DFT results

Within GFN1-xTB (tight binding), W2Mo2S5Se3 in Cm (+6.75% shear strain between [001] and [010]) is found to have an electron band mass of 0.94 mₑ.

rhombohedral ordered Ga₀.₄Al₀.₆P₀.₄As₀.₆ in R3m (uniaxial strain ε = +2% along [1-100]) was studied in GGA-PBEsol (remark: doubtful), where its electron band mass equals 0.13 mₑ.

monoclinic ordered Si₂.₅Ge₀.₅N₄ in Pm ((001)-plane biaxial strain: +1.5%) was studied in r²SCAN, where its electron band mass equals 0.45 mₑ.

Within DFT-LDA, AlBNAs in P-6m2 (+0.5% biaxial strain in the (0001) plane) is found to have an electron band mass of 0.24 mₑ.